Calculated properties

r2SCAN+rVV10 shifted to the HSE06 gap gives C22H28I2N4O2PtS2 (space group P-1) a direct absorption edge (α = 1 μm⁻¹) of 3.32 eV, a calculated onset–gap separation (E_onset − E_gap) of 0.06 eV, a direct absorption edge (α = 10 μm⁻¹) of 3.54 eV, an α at 589 nm (direct transitions only) of 0.00 per μm and a theoretical maximum power conversion efficiency of a 0.5 μm thick solar cell from direct absorption of 2.1 %.
r2SCAN+rVV10 gives Ce₃K₄PmS₈ (space group R3̄m, no. 166) a total magnetic moment without the Pm 4f contribution of 3 μB per formula unit and a magnetization excluding the Pm 4f moments of 0.079 T.